DFT results

r2SCAN ΔSCF on r2SCAN+rVV10 geometries gives a C atom (in C2H5O; bonded to 2 H, O and C) of the adsorbed product of the step OH* + EtOH → OEt* + H2O on hydroxylated rutile SnO₂(110) with terminal OH groups at 4.7 per nm² and bridging OH groups at 4.7 per nm² (coverage 0.78 × 10¹⁴ cm⁻²) (remark: its lab check passed, but had no case like this; the product may have lower forms) a core-level C 1s binding energy (from the vacuum level of the adsorbate-free surface, calibrated to one measured line) of 291.00 eV.
RPBE ΔSCF on r2SCAN+rVV10 geometries predicts that a C atom (in C7H9; bonded to 3 C) of the adsorbed product of the step Ru(EtCp)2 → Ru(EtCp)* + EtCp* on (111) surface of iridium with 25% of its fcc hollows occupied by oxygen in a 2×2 superstructure (coverage 0.98 × 10¹⁴ cm⁻²) (remark: its lab check passed, but had no case like this; the product may have lower forms) has a core-level C 1s binding energy (from the Fermi level, calibrated to one measured line) of 283.51 eV.